Within DFT (PBE), cubic InLaSr2 (Fm-3m) is found to have a density of states N(E) averaged over approximately EF ± 0.2 eV of 1.572 states/eV per atom and a Fermi velocity averaged over the Fermi surface of 2.266 10⁵ m/s. epsilon-tantalum(III) nitride (P-62m) (under biaxial strain of +0.75% in the (10-10) plane) was studied in r²SCAN+rVV10, where its density of states N(E) averaged over approximately EF ± 0.2 eV equals 0.087 states/eV per atom. tetragonal C2CrHf (P4/mmm) was studied in DFT (PBE) (remark: not the ground state; doubtful: the cell isn't fully relaxed), where its density of states N(E) averaged over approximately EF ± 0.2 eV equals 0.895 states/eV per atom, its Fermi velocity averaged over the Fermi surface equals 2.868 10⁵ m/s and its largest on-site spin moment equals 0.000 μB. Within DFT (PBE), tetragonal GaLiO6Zr2 (P4/mmm) is found to have a density of states N(E) averaged over approximately EF ± 0.2 eV of 0.599 states/eV per atom. Within DFT (PBEsol), tetragonal CaLaSn6 (P4/mmm) (under biaxial strain of -2% in the (110) plane) is found to have a density of states N(E) averaged over approximately EF ± 0.2 eV of 0.455 states/eV per atom, a strain-induced change in total energy of 7.967 meV/atom and an average in-plane stress (tensile positive) of -2.437 GPa. hexagonal AlSc2 (P6_3/mmc) (at the lattice parameters of Sc2In) was studied in SCAN, where its density of states N(E) averaged over approximately EF ± 0.2 eV equals 1.183 states/eV per atom. monoclinic C2Ge2Si3Sn (Cm) (under biaxial strain of -0.5% in the (001) plane) was studied in DFT-LDA, where its density of states N(E) averaged over approximately EF ± 0.2 eV equals 0.076 states/eV per atom. hexagonal GeN2Si (P-6m2) was studied in r²SCAN+rVV10, where its density of states N(E) averaged over approximately EF ± 0.2 eV equals 0.447 states/eV per atom and its Fermi velocity averaged over the Fermi surface equals 5.141 10⁵ m/s. tetragonal As2AuMnSr (I-4m2) was studied in DFT (r2SCAN), where its density of states N(E) averaged over approximately EF ± 0.2 eV equals 0.244 states/eV per atom, its spin polarization around the Fermi energy equals 58.29 % and its largest on-site spin moment equals 4.022 μB. Within WC, trigonal Al2CNZr4 (P-3m1) is found to have a density of states N(E) averaged over approximately EF ± 0.2 eV of 0.377 states/eV per atom. Within PW91, omega-titanium is found to have a density of states N(E) averaged over approximately EF ± 0.2 eV of 0.997 states/eV per atom. tetragonal Al2CoRu (P4/mmm) was studied in DFT (PBE), where its density of states N(E) averaged over approximately EF ± 0.2 eV equals 0.563 states/eV per atom and its Fermi velocity averaged over the Fermi surface equals 3.924 10⁵ m/s. Within DFT (PBEsol), rhombohedral GaInNSb (R3m) ((0001) biaxial strain, ε∥ = +2.4%, ε⊥ = 0) is found to have a density of states N(E) averaged over approximately EF ± 0.2 eV of 0.223 states/eV per atom and an average in-plane stress (tensile positive) of 3.462 GPa. Within DFT (PBEsol), hexagonal RhGe (rhodium monogermanide) (P6_3/mmc) is found to have a density of states N(E) averaged over approximately EF ± 0.2 eV of 0.374 states/eV per atom and a Fermi velocity averaged over the Fermi surface of 7.505 10⁵ m/s. Within DFT (PBE), monoclinic GeNi2Si (P2_1/m) ([100] axis strained by +2.4%, remaining dimensions unchanged) is found to have a density of states N(E) averaged over approximately EF ± 0.2 eV of 0.301 states/eV per atom. orthorhombic CoFe6Mn (Pmm2) (at 8 GPa) was studied in DFT (PBE), where its density of states N(E) averaged over approximately EF ± 0.2 eV equals 1.227 states/eV per atom.